DFT results

| Formula | System | Method | Remark | Result |
|---|---|---|---|---|
| hydroxylated bixbyite Y2O3(111), with 3.1 bridging OH per nm² | reaction O-H* + WF6 → O-WF5* + HF (first ligand exchange), 1.94 nm² cell | HSE06-D3(BJ)//r²SCAN+rVV10 | not checked against measurements; a more strongly bound state lies off this path | adsorption energy before reaction, E(adsorbed) − E(separated) -3.34 eV |
| (01-12) surface of α-AlF3 at its pentacoordinate site | ligand transfer F* + SiCl3(CH3) → Cl* + SiFCl2(CH3), which hands Cl to a top Al atom (originally bonded to 5 F), in-plane supercell area: 1.92 nm2 | RPBE//r²SCAN+rVV10 | not checked against measurements | E_ads of the reactant prior to reaction (more negative = stronger binding) 0.24 eV; energy of reaction from the isolated reactants to the adsorbed products, without desorption 0.80 eV |
| Si0.5Ge0.5(100), with OH on each dimer's Si and H on its Ge, on alternate sides of the row | etch step (*Ge)2(*GeH)Si(OH) + HF(g) → (*Ge)2SiF(OH) + *GeH2 (HF breaking the Si-Ge dimer bond), at the Si that starts bonded to O at 1.66, Ge at 2.39, Ge at 2.39 and Ge at 2.46 Å, whose 2.46 Å bond breaks, 1.22 nm² cell | HSE06-D3(BJ)//r²SCAN+rVV10 with a ωB97M-V cluster correction | not checked against measurements; one random arrangement of the alloy | E_ads = E(surface + reactant) − E(surface) − E(reactant) -0.61 eV; ΔE (separated reactants → product) -1.48 eV |
| SiO2(101) (α-cristobalite, 4.9 single silanols/nm²) | reaction O-Zr(NMe2)3* + H2S → O-Zr(NMe2)2(SH)* + HNMe2 (co-reactant's ligand exchange; following O-H* + Zr(NMe2)4 → O-Zr(NMe2)3* + HNMe2; the grafted Zr is bonded to one O and one OH of the surface), computational cell spanning 1.63 nm^2 | rev-vdW-DF2//r²SCAN+rVV10 | not checked against measurements; the starting surface has a lower form | E(pre-reaction complex) − E(surface) − E(gas-phase reactant) -0.51 eV; reaction energy after byproduct desorption, relative to the separated reactants -0.06 eV; energy of the separated products relative to the separated reactants for the best site identified -0.46 eV; E(adsorbed products before desorption) − E(separated reactants) -1.00 eV; energy cost of releasing the product molecule from the surface into the gas phase 0.94 eV |
| (100) LiF | ligand transfer F* + Sn(CH3)4 → CH3* + SnF(CH3)3, which hands CH3 to a top Li atom (originally bonded to 5 F), in-plane supercell area: 1.18 nm2 | rev-vdW-DF2//r²SCAN+rVV10 | not checked against measurements | E_ads of the reactant prior to reaction (more negative = stronger binding) -0.28 eV; reaction energy ΔE = E(separated products) − E(separated reactants) 2.46 eV; energy of reaction from the isolated reactants to the adsorbed products, without desorption 2.07 eV; reaction energy of the product desorption step 0.39 eV |
| bare InAs(110) surface | reaction GaCl3(g) → GaCl2* + Cl* (dissociative adsorption; GaCl2 goes to the As atom and Cl to the In atom) at two bonded surface atoms (bare In and bare As), 1.57 nm² simulation cell | HSE06-D3(BJ)//r²SCAN+rVV10 | not checked against measurements | adsorption energy before reaction, E(adsorbed) − E(separated) -2.50 eV; reaction energy ΔE, separated reactants → product -2.00 eV |
| clean monoclinic HfO2(-111) | reaction GaEt3 → GaEt2* + Et* (dissociative adsorption), 1.31 nm² simulation cell | r²SCAN+rVV10 | not checked against measurements | adsorption energy before reaction, E(adsorbed) − E(separated) -1.89 eV; reaction energy ΔE, separated reactants → product -1.41 eV; reaction energy at the most stable site found, from separated reactants to product -1.69 eV |
| bare W(110) | etch step CF4(g) → CF2 (on 1 W) + 2 F (each on 1 W) (CF4 breaking its C-F bond), 1.13 nm² cell | r²SCAN+rVV10 | not checked against measurements | E_ads of the reactant prior to reaction (more negative = stronger binding) -0.22 eV; ΔE_rxn (separated reactants → product) -2.73 eV |
| otherwise H-saturated Ge(110) | reaction PCl3(g) → PCl2* + Cl* (dissociative adsorption) at two bonded surface atoms (bare Ge and bare Ge), 1.36 nm² simulation cell | HSE06-D3(BJ)//r²SCAN+rVV10 | not checked against measurements | adsorption energy before reaction, E(adsorbed) − E(separated) -0.75 eV; reaction energy ΔE, separated reactants → product -2.50 eV |
| clean (110) surface of GaP | etch step *GaCl2 + HCl(g) → *GaCl2-Cl + H (on 1 P), where Cl is shared with Ga (HCl splitting its H-Cl bond; once the site has reacted with 2 HCl), in-plane supercell area: 1.25 nm2 | RPBE//r²SCAN+rVV10 | not checked against measurements | E_ads of the reactant prior to reaction (more negative = stronger binding) -0.10 eV; ΔE_rxn (separated reactants → product) -0.37 eV |
| Si3N4(0001) (β phase) covered by NH2 at 6.0 per nm² and NH at 6.0 per nm² | etch step (*N)2SiF2 + HF(g) → (*N)SiF3 + *NH (HF breaking the Si-N back bond; once the site has reacted with 1 HF; the site also has a dative bond to *NH2), in-plane supercell area: 1.50 nm2 | HSE06-D3(BJ)//r²SCAN+rVV10 | not checked against measurements | E_ads of the reactant prior to reaction (more negative = stronger binding) -0.83 eV; ΔE_rxn (separated reactants → product) -0.81 eV |
| fluorinated α-Al2O3(0001) with 10.2×10¹⁴ F/cm² | ligand transfer F* + GaCl3 → Cl* + GaFCl2, which hands Cl to a top Al atom (originally bonded to 2 O and 2 F), in-plane supercell area: 1.37 nm2 | RPBE//r²SCAN+rVV10 | not checked against measurements; the starting site has a lower form | E_ads of the reactant prior to reaction (more negative = stronger binding) -0.14 eV; reaction energy ΔE = E(separated products) − E(separated reactants) 0.59 eV; energy of reaction from the isolated reactants to the adsorbed products, without desorption 0.45 eV; reaction energy of the product desorption step 0.14 eV |
| Cl:Si(111) surface | reaction SiH4(g) + Cl* → SiH3* + HCl(g) (exchange with a surface group; the two bonds swap partners) at a surface Si atom, computational cell spanning 1.15 nm^2 | rev-vdW-DF2//r²SCAN+rVV10 | not checked against measurements | E(pre-reaction complex) − E(surface) − E(gas-phase reactant) -0.15 eV; reaction energy after byproduct desorption, relative to the separated reactants 0.57 eV; E(adsorbed products before desorption) − E(separated reactants) 0.40 eV; energy cost of releasing the product molecule from the surface into the gas phase 0.17 eV |
| otherwise H-terminated diamond (110) surface | reaction C2H4(g) → C2H4* (addition to dangling bonds; one C atom bonds to each site) at two top atoms that face each other across a trough (bare C and bare C), 1.07 nm² simulation cell | HSE06-D3(BJ)//r²SCAN+rVV10 | not checked against measurements | adsorption energy before reaction, E(adsorbed) − E(separated) -0.19 eV; reaction energy ΔE, separated reactants → product -3.90 eV |
| bare GaN(000-1)-2×2 surface with Ga adatoms | reaction AsH3(g) → AsH2* + H* (dissociative adsorption; AsH2 goes to the Ga adatom and H to the N rest atom) at an adatom and the nearest rest atom (bare Ga and bare N), 1.05 nm² simulation cell | rev-vdW-DF2//r²SCAN+rVV10 | not checked against measurements | adsorption energy before reaction, E(adsorbed) − E(separated) -0.57 eV; reaction energy ΔE, separated reactants → product -3.17 eV |
| bare β-Ga2O3(010) | etch step CH3F(g) → CH3 (on 1 O) + F (on 2 Ga), with the surface's Ga-O parted (CH3F breaking its C-F bond), 1.37 nm² cell | RPBE//r²SCAN+rVV10 | not checked against measurements; the surface is metastable, as it has a lower form | E_ads = E(surface + reactant) − E(surface) − E(reactant) -0.21 eV; ΔE (separated reactants → product) -1.45 eV |